La2 O5 Sn2 (No. 62); r2SCAN+rVV10; net magnetization 0.00 μB/atom